When Sc3NbN4 (P3m1) is calculated with r²SCAN, the mean atomic volume is 11 Å^3/atom.
We ran r²SCAN on Ge₃N₃Y (P1) and found that its mean atomic volume is 16 Å^3/atom.
When SrCe5Ni3 (R-3m) is calculated with r²SCAN, the mean atomic volume is 24 Å^3/atom.
We ran r²SCAN+rVV10 on BaCaSi (Pnma) and found that its mean atomic volume is 33 Å^3/atom.
When Pd2Ir2S5 (Pc) is calculated with r²SCAN+rVV10, the mean atomic volume is 17 Å^3/atom.
When CoMnNb₂Si₂ (Pmc2₁) is calculated with r²SCAN, the mean atomic volume is 14 Å^3/atom.
When Si₂Tl₅ (Imma) is calculated with r²SCAN, the mean atomic volume is 27 Å^3/atom.
When AuScTe₃ (P1̄) is calculated with r²SCAN+rVV10, the mean atomic volume is 30 Å^3/atom.
We ran r²SCAN+rVV10 on MoS (C2/m) and found that its mean atomic volume is 17 Å^3/atom.
We ran r²SCAN on Ge₃N₄W (P3̄m1) and found that its mean atomic volume is 13 Å^3/atom.
When GeO₃Zn₂ (P4/nmm) is calculated with r²SCAN, the mean atomic volume is 12 Å^3/atom.
We ran r²SCAN+rVV10 on O₅Pb₂Ti (P1) and found that its mean atomic volume is 13 Å^3/atom.
When Cd₃SSe₂ (Cc) is calculated with HSE06+D3, the mean atomic volume is 27 Å^3/atom.
When Cu₂Ge₂Te₃ (Cm) is calculated with r²SCAN+rVV10, the mean atomic volume is 26 Å^3/atom.
We ran r²SCAN+rVV10 on N₂S₂Y₂Zr (P2₁/m) and found that its mean atomic volume is 18 Å^3/atom.
When BiGeO₅Sn (I4₁) is calculated with r²SCAN+rVV10, the mean atomic volume is 12 Å^3/atom.